* HfO2 (Pca21), Lu on Hf's site, net spin 1 μB at charge 0 and 0 μB at charge -1: HSE06 + one-dimensional multiphonon theory (remark: the same atoms are lower as another defect; from an extrapolated curve; near or past the s-wave limit, so it only shows fast capture; such values missed their lab check badly, and real capture can be far faster) direct MPE hole capture cross section at room temperature (initial charge -1) 1e-13 cm², direct MPE hole capture cross section at 150 K (initial charge -1) 1.5e-13 cm², direct MPE hole capture cross section at 450 K (initial charge -1) 8.1e-14 cm², nonradiative hole capture coefficient at room temperature, direct multiphonon emission, for a centre initially in charge state -1 6.3e-07 cm³/s, E_a(σ_p) near 300 K, q = -1 before capture -0.01 eV